amorphous InGaZnO4 quenched at 3 K/ps, In atom (bonded to 5 O; 3.38 Å from the defect) at an O vacancy holding one H (charge -1; as H on metal; the missing O was bonded to 2 In and 1 Zn; nearest metals In at 1.8 Å, In at 1.8 Å, Zn at 2.0 Å, Ga at 3.0 Å and Ga at 3.4 Å); r²SCAN (remark: not checked against measurements; a learned potential made the glass; metals trap two of the electrons, and in HSE06 such forms are almost never as stable as charge +1; without the cell's charged background, about 0.2 eV higher per unit of positive charge; with the core hole its sign may differ); initial-state In 1s binding-energy shift (relative to its element's mean in the defect-free film): 0.14 eV; initial-state In 1s binding-energy shift (relative to the same atom without the defect): -0.09 eV
a-InGaO (In:Ga = 2:1), In atom (bonded to 6 O; 3.35 Å from the defect) at interstitial H (charge -1; as H on metal; nearest metals Ga at 1.8 Å, In at 1.8 Å, In at 2.9 Å, Ga at 3.0 Å and Ga at 3.3 Å); r²SCAN (remark: not checked against measurements; a learned potential made the glass; usually not the lowest form at this charge; without the cell's charged background, about 0.2 eV higher per unit of positive charge; with the core hole its sign may differ); initial-state In 1s binding-energy shift (relative to its element's mean in the defect-free film): -0.02 eV; initial-state In 1s binding-energy shift (relative to the same atom without the defect): -0.15 eV
a-InZnO (In:Zn = 1:3), In atom (bonded to 5 O; to 6 O without the defect; 2.21 Å from the defect) at an O vacancy (charge 0; the missing O was bonded to 1 In and 3 Zn; nearest metals Zn at 1.7 Å, Zn at 1.9 Å, In at 2.2 Å, Zn at 2.4 Å and Zn at 3.1 Å); r²SCAN (remark: not checked against measurements; a learned potential made the glass; it may ionize in a larger cell; with the core hole its sign may differ); initial-state In 1s binding-energy shift (relative to its element's mean in the defect-free film): 0.59 eV; initial-state In 1s binding-energy shift (relative to the same atom without the defect): 0.25 eV
amorphous In-Ga-Zn-O (In:Ga:Zn = 5:1:3), In atom (bonded to 5 O; 2.69 Å from the defect) at an O vacancy (charge +2; the missing O was bonded to 3 In and 1 Zn; nearest metals In at 2.3 Å, In at 2.7 Å, Zn at 2.7 Å, In at 2.8 Å and In at 3.4 Å); r²SCAN (remark: not checked against measurements; a learned potential made the glass; includes a lasting rearrangement of the glass; without the cell's charged background, about 0.2 eV higher per unit of positive charge; with the core hole its sign may differ); initial-state In 1s binding-energy shift (relative to its element's mean in the defect-free film): 0.30 eV; initial-state In 1s binding-energy shift (relative to the same atom without the defect): 0.19 eV
amorphous In-Ga-Zn-O (In:Ga:Zn = 4:1:1), In atom (bonded to 6 O; 2.87 Å from the defect) at interstitial H (charge +1; as a hydroxyl; nearest metals In at 2.7 Å, Ga at 2.7 Å, In at 2.7 Å, In at 2.8 Å and In at 2.9 Å); r²SCAN (remark: not checked against measurements; a learned potential made the glass; without the cell's charged background, about 0.2 eV higher per unit of positive charge; with the core hole its sign may differ); initial-state In 1s binding-energy shift (relative to its element's mean in the defect-free film): 0.00 eV; initial-state In 1s binding-energy shift (relative to the same atom without the defect): 0.14 eV
amorphous In2O3, In atom (bonded to 6 O; 3.88 Å from the defect) at an O vacancy holding one H (charge -1; as H on metal; the missing O was bonded to 3 In; nearest metals In at 1.4 Å, In at 1.9 Å, In at 2.3 Å, In at 3.1 Å and In at 3.8 Å); r²SCAN (remark: not checked against measurements; a learned potential made the glass; metals trap two of the electrons, and in HSE06 such forms are almost never as stable as charge +1; without the cell's charged background, about 0.2 eV higher per unit of positive charge; with the core hole its sign may differ); initial-state In 1s binding-energy shift (relative to its element's mean in the defect-free film): -0.26 eV; initial-state In 1s binding-energy shift (relative to the same atom without the defect): -0.10 eV
a-InGaO (In:Ga = 3:1), In atom (bonded to 5 O; 3.47 Å from the defect) at interstitial H (charge -1; as H on metal; nearest metals Ga at 1.5 Å, Ga at 3.0 Å, In at 3.0 Å, Ga at 3.1 Å and Ga at 3.2 Å); r²SCAN (remark: not checked against measurements; a learned potential made the glass; usually not the lowest form at this charge; without the cell's charged background, about 0.2 eV higher per unit of positive charge; with the core hole its sign may differ); initial-state In 1s binding-energy shift (relative to its element's mean in the defect-free film): -0.02 eV; initial-state In 1s binding-energy shift (relative to the same atom without the defect): -0.03 eV
amorphous In-Ga-Zn-O (In:Ga:Zn = 1:2:1), In atom (bonded to 5 O; 3.77 Å from the defect) at an O vacancy holding one H (charge -1; as H on metal; the missing O was bonded to 1 In, 2 Ga and 1 Zn; nearest metals Ga at 1.8 Å, In at 2.0 Å, In at 2.2 Å, Zn at 2.5 Å and In at 3.2 Å); r²SCAN (remark: not checked against measurements; a learned potential made the glass; the structure isn't a minimum in HSE06; metals trap two of the electrons, and in HSE06 such forms are almost never as stable as charge +1; without the cell's charged background, about 0.2 eV higher per unit of positive charge; with the core hole its sign may differ); initial-state In 1s binding-energy shift (relative to its element's mean in the defect-free film): -0.23 eV; initial-state In 1s binding-energy shift (relative to the same atom without the defect): -0.26 eV
amorphous In-Ga-Zn oxide (In:Ga:Zn = 4:2:3), In atom (bonded to 6 O; to 5 O without the defect; 2.05 Å from the defect) at an O vacancy (charge +2; the missing O was bonded to 3 In and 1 Ga; nearest metals In at 2.0 Å, In at 2.4 Å, In at 2.7 Å, Ga at 2.9 Å and In at 3.2 Å); r²SCAN (remark: not checked against measurements; a learned potential made the glass; without the cell's charged background, about 0.2 eV higher per unit of positive charge; with the core hole its sign may differ); initial-state In 1s binding-energy shift (relative to its element's mean in the defect-free film): -0.08 eV; initial-state In 1s binding-energy shift (relative to the same atom without the defect): 0.01 eV
amorphous In-Ga-Zn-O (In:Ga:Zn = 2:2:1), In atom (bonded to 5 O; 3.03 Å from the defect) at interstitial H (charge -1; as H on metal; nearest metals Zn at 1.6 Å, In at 1.9 Å, In at 3.0 Å, Zn at 3.3 Å and Zn at 3.3 Å); r²SCAN (remark: not checked against measurements; a learned potential made the glass; usually not the lowest form at this charge; includes a lasting rearrangement of the glass; without the cell's charged background, about 0.2 eV higher per unit of positive charge; with the core hole its sign may differ); initial-state In 1s binding-energy shift (relative to its element's mean in the defect-free film): 0.00 eV; initial-state In 1s binding-energy shift (relative to the same atom without the defect): 0.22 eV
amorphous In-Ga-Zn-O (In:Ga:Zn = 3:1:1), In atom (bonded to 6 O; to 5 O without the defect; 1.95 Å from the defect) at an O vacancy (charge +2; the missing O was bonded to 2 In and 2 Zn; nearest metals In at 2.0 Å, Zn at 2.3 Å, Zn at 2.3 Å, In at 3.0 Å and Zn at 3.4 Å); r²SCAN (remark: not checked against measurements; a learned potential made the glass; includes a lasting rearrangement of the glass; without the cell's charged background, about 0.2 eV higher per unit of positive charge; with the core hole its sign may differ); initial-state In 1s binding-energy shift (relative to its element's mean in the defect-free film): 0.00 eV; initial-state In 1s binding-energy shift (relative to the same atom without the defect): 0.18 eV
amorphous In-Ga-Zn-O (In:Ga:Zn = 2:1:1), In atom (bonded to 6 O; 2.22 Å from the defect) at an O vacancy (charge +2; the missing O was bonded to 3 In and 1 Zn; nearest metals In at 2.2 Å, In at 2.2 Å, In at 2.4 Å, Zn at 2.9 Å and In at 3.6 Å); r²SCAN (remark: not checked against measurements; a learned potential made the glass; includes a lasting rearrangement of the glass; without the cell's charged background, about 0.2 eV higher per unit of positive charge; with the core hole its sign may differ); initial-state In 1s binding-energy shift (relative to its element's mean in the defect-free film): 0.21 eV; initial-state In 1s binding-energy shift (relative to the same atom without the defect): 0.49 eV